Computed values

Crystal, Case, Theory, Remark, A_iso(²⁹Si) [MHz], Axial spin-dipolar term b of the ²⁹Si A-tensor (A∥ = a_iso + 2b) [MHz]
4H-silicon carbide, "carbon-titanium pair (C_i–Ti_Si), 4H polytype, charge -1, spin 1/2, on the quasi-cubic site of Si, about Cs symmetry, nucleus: Si with 4 C at 1.71 to 1.87 Å, 1.71 Å from the atom with the most spin", r2SCAN on HSE06 geometries, the isotropic part lacks core polarization, 26.7, 0.93